DFT results

r2SCAN+rVV10 run on LiYCl2 [#194] finished: mass per unit volume = 3.58 g/cm^3, formation energy ΔEcp relative to the most competing phases = 151 meV/atom, cohesive energy Ec = 3.99 eV atom⁻¹
rev-vdW-DF2 run on Li2MgF4 [#65] finished: mass per unit volume = 2.60 g/cm^3, formation energy ΔEcp relative to the most competing phases = 73 meV/atom
r2SCAN+rVV10 run on Na3Cu4S4 [#10] finished: mass per unit volume = 3.95 g/cm^3, formation energy ΔEcp relative to the most competing phases = 6 meV/atom, cohesive energy Ec = 3.67 eV atom⁻¹, N(EF) = 0.32 per eV per atom
DFT (PBEsol) run on aluminum orthovanadate [#152] finished: mass per unit volume = 2.36 g/cm^3
DFT (r2SCAN) run on MnFe7 [#166] finished: mass per unit volume = 7.63 g/cm^3, formation energy ΔEcp relative to the most competing phases = 57 meV/atom, cohesive energy Ec = 4.43 eV atom⁻¹, N(EF) = 0.66 per eV per atom
DFT (r2SCAN) run on KSi2N3 [#36] finished: mass per unit volume = 3.40 g/cm^3, formation energy ΔEcp relative to the most competing phases = 21 meV/atom, cohesive energy Ec = 5.21 eV atom⁻¹
DFT (r2SCAN) run on Ta2NiH2 [I4cm], no spin finished: mass per unit volume = 13.97 g/cm^3, cohesive energy Ec = 5.29 eV atom⁻¹, N(EF) = 0.59 per eV per atom
r2SCAN+rVV10 run on NaInBi2 [#123] finished: mass per unit volume = 8.16 g/cm^3, cohesive energy Ec = 2.39 eV atom⁻¹, N(EF) = 0.41 per eV per atom
DFT (r2SCAN) run on IrSnAs [#216] finished: mass per unit volume = 10.78 g/cm^3, formation energy ΔEcp relative to the most competing phases = 274 meV/atom, cohesive energy Ec = 4.57 eV atom⁻¹, N(EF) = 0.46 per eV per atom
DFT (r2SCAN) run on SrNbN2 [#166] finished: mass per unit volume = 6.52 g/cm^3, cohesive energy Ec = 5.60 eV atom⁻¹, N(EF) = 0.444 per eV per atom
DFT (r2SCAN) run on Ti3O4(OH)4 [#5] finished: mass per unit volume = 3.46 g/cm^3, formation energy ΔEcp relative to the most competing phases = 63 meV/atom, cohesive energy Ec = 5.43 eV atom⁻¹
DFT (PBEsol) run on ThPo [#187] finished: mass per unit volume = 11.38 g/cm^3, N(EF) = 0.52 per eV per atom
optB86b-vdW run on CsBr3F [#123] finished: mass per unit volume = 3.77 g/cm^3, formation energy ΔEcp relative to the most competing phases = 144 meV/atom, N(EF) = 1.27 per eV per atom
DFT (r2SCAN) run on LiMn2Ni2P12 [#8], non-spin-polarized finished: mass per unit volume = 4.24 g/cm^3, cohesive energy Ec = 3.78 eV atom⁻¹, N(EF) = 0.494 per eV per atom
DFT (PBEsol) run on SrRh4Ge6 [#187] finished: mass per unit volume = 8.56 g/cm^3, N(EF) = 0.33 per eV per atom
r2SCAN+rVV10 run on KBaI3 [#161] finished: mass per unit volume = 3.64 g/cm^3, formation energy ΔEcp relative to the most competing phases = 73 meV/atom, cohesive energy Ec = 3.36 eV atom⁻¹